[DFT-PBEsol] strontium copper fluoride Sr2CuF6 [Cmce, orthorhombic], neutral point defect V_F (3-fold site), 36-atom cell: net spin magnetisation per cell = 3 μ_B, maximum local spin moment = 0.668 μ_B
[DFT (LDA)] ZrTeS4 [Pmn21, orthorhombic], point defect Br_S (site 1 of 4), 1 in 16 (remark: doubtful): net spin magnetisation per cell = 0.108 μ_B, maximum local spin moment = 0.021 μ_B
[mBJ] Ba2AlTaO6 [Fm-3m], Ir substituting for Ta, 1 in 4: net spin magnetisation per cell = 2 μ_B, maximum local spin moment = 1.170 μ_B
[DFT-r2SCAN] PbFCl-type cerium(III) oxychloride, neutral point defect Li_i, 24-atom cell: net spin magnetisation per cell = 8.993 μ_B, maximum local spin moment = 1.059 μ_B
[DFT-r2SCAN] Ga6AlAs5Sb2 [I-4m2, tetragonal], neutral point defect V_As (site 3 of 3), 28-atom cell (remark: doubtful: the moment doesn't fit the electron count, so bands are partly filled on this k-mesh): net spin magnetisation per cell = 0.500 μ_B, maximum local spin moment = 0.061 μ_B
[r²SCAN+rVV10] copper indium gallium selenide CuInGa4Se8 [P-42m, tetragonal], point defect As_Se (next to 1 Cu and 2 Ga), 1 in 16 (remark: doubtful): net spin magnetisation per cell = 0.333 μ_B, maximum local spin moment = 0.116 μ_B
[DFT (LDA)] yttrium scandium aluminum nitride YSc5AlN7 [Cm, monoclinic], neutral point defect V_Sc (site 3 of 5), 42-atom cell (remark: doubtful): net spin magnetisation per cell = 1.004 μ_B
[DFT-r2SCAN] V2Sn2S5Se3 [Pm], As substituting for Se (site 2 of 3), 1 in 6: net spin magnetisation per cell = 4.76 μ_B, maximum local spin moment = 1.410 μ_B
[optPBE-vdW] scandium nickel chloride Sc7NiCl12 [R-3, rhombohedral], neutral point defect V_Sc (next to 5 Cl and 1 Ni), 40-atom cell: net spin magnetisation per cell = 1 μ_B, maximum local spin moment = 0.366 μ_B
[DFT-PBEsol] Al6P3AsSb2 [Pm], neutral Sb vacancy (site 2 of 2), 24-atom cell (remark: doubtful: the moment doesn't fit the electron count, so bands are partly filled on this k-mesh): net spin magnetisation per cell = 0.626 μ_B, maximum local spin moment = 0.029 μ_B
[DFT-PBEsol] Y2C3N6 [C2/m, monoclinic], point defect Ga_C (site 1 of 2), 1 in 9: net spin magnetisation per cell = 1 μ_B, maximum local spin moment = 0.238 μ_B
[DFT (LDA)] epsilon-iron monosilicide [P213, cubic], point defect In_Fe, 1 in 16 (remark: doubtful: the moment doesn't fit the electron count, so bands are partly filled on this k-mesh): net spin magnetisation per cell = 1.827 μ_B, maximum local spin moment = 0.320 μ_B
[PBEsol+SOC] ZnWO4 [P2/c], Ge substituting for W, 1 in 4: net spin magnetisation per cell = 1.999 μ_B, maximum local spin moment = 0.537 μ_B, max. abs. orbital moment on a single atom = 0.006 μ_B
[DFT-PBEsol] geikielite (MgTiO3) [R-3], Fe substituting for Ti, 1 in 8 (remark: doubtful: the run may have ended in a false, metastable or unconverged electronic or spin state): net spin magnetisation per cell = 4 μ_B, maximum local spin moment = 3.044 μ_B
[DFT-r2SCAN] alpha-cobalt metal [P63/mmc, hexagonal] (remark: doubtful): net spin magnetisation per cell = 61.2 μ_B
[r²SCAN+rVV10] scandium silver cobalt fluoride ScAg2CoF7 [Imma, orthorhombic], point defect Ti_Sc, 1 in 4 (remark: not the ground state): net spin magnetisation per cell = 13 μ_B, maximum local spin moment = 2.683 μ_B
[DFT-PBEsol] RbAg2PS2Se2 [C2, monoclinic], point defect Pb_Ag, 1 in 8 (remark: doubtful: the moment doesn't fit the electron count, so bands are partly filled on this k-mesh): net spin magnetisation per cell = 0.860 μ_B, maximum local spin moment = 0.159 μ_B
[DFT (LDA)] RbK3Na2As2 [P3m1], neutral Na vacancy (site 1 of 2), 32-atom cell: net spin magnetisation per cell = 1 μ_B, maximum local spin moment = 0.309 μ_B
[DFT (LDA)] In3GaP3As [Amm2], Ti substituting for Ga, 1 in 4 (remark: doubtful: the moment doesn't fit the electron count, so bands are partly filled on this k-mesh): net spin magnetisation per cell = 0.889 μ_B, maximum local spin moment = 0.874 μ_B
[r²SCAN+rVV10] andalusite (Al2SiO5), point defect Hg_Al (5-fold site), 1 in 8: net spin magnetisation per cell = 1 μ_B, maximum local spin moment = 0.286 μ_B
[DFT-PBEsol] BiNbO4 [P-1], Sr substituting for Bi (6-fold site), 1 in 4 (remark: doubtful: the moment doesn't fit the electron count, so bands are partly filled on this k-mesh): net spin magnetisation per cell = 0.556 μ_B, maximum local spin moment = 0.077 μ_B
[SOGGA] SbTaO4 [Pnna], N substituting for O (2-fold site), 6.25% N: net spin magnetisation per cell = 1.002 μ_B, maximum local spin moment = 0.484 μ_B
[DFT-PBEsol] barium calcium bismuth bromide BaCaBiBr [R-3m, rhombohedral], neutral point defect V_Ca, 32-atom cell: net spin magnetisation per cell = 2 μ_B, maximum local spin moment = 0.255 μ_B
[DFT-HSE06] rock-salt zinc monoxide [Fm-3m, cubic], point defect Si_Zn, 1 in 16 (remark: doubtful: the k-mesh, or the interpolation on it, may be too coarse): net spin magnetisation per cell = 0.250 μ_B, maximum local spin moment = 0.010 μ_B
[AM05] rubidium platinum sulfide Rb2Pt3S4 [Fmmm, orthorhombic], neutral point defect H_i, 36-atom cell: net spin magnetisation per cell = 1 μ_B, maximum local spin moment = 0.333 μ_B
[DFT-r2SCAN] manganese gold germanide MnAu14Ge [Amm2, orthorhombic], neutral point defect V_Au (site 5 of 7), 32-atom cell (remark: doubtful): net spin magnetisation per cell = 8.69 μ_B
[rVV10] MnTe2S6 [C2/m], neutral Mn-on-Te antisite, 27-atom cell: net spin magnetisation per cell = 12 μ_B, maximum local spin moment = 2.878 μ_B
[DFT-r2SCAN] tin platinum oxide SnPtO4 [I41md, tetragonal], point defect F_O (next to 1 Pt and 2 Sn), 1 in 16 (remark: doubtful: two programs disagree under PBEsol): net spin magnetisation per cell = 1 μ_B, maximum local spin moment = 0.531 μ_B
[mBEEF] cadmium aluminum tin oxide CdAl2SnO6 [R3, rhombohedral], neutral point defect Al_Sn, 40-atom cell: net spin magnetisation per cell = 1 μ_B, maximum local spin moment = 0.083 μ_B
[DFT-r2SCAN] yttrium orthoniobate (YNbO4) [P2/c, monoclinic], point defect Zr_Nb, 1 in 4: net spin magnetisation per cell = 1 μ_B, maximum local spin moment = 0.241 μ_B
[TASK] scandium aluminum niobium oxide ScAlNb2O8 [Cm, monoclinic], neutral point defect V_O (site 3 of 8), 36-atom cell: net spin magnetisation per cell = 0.000 μ_B, maximum local spin moment = 0.047 μ_B
[DFT-r2SCAN] vanadium(IV) oxyfluoride (VOF2) [Pnn2, orthorhombic], point defect S_O, 1 in 8: net spin magnetisation per cell = 8 μ_B, maximum local spin moment = 1.159 μ_B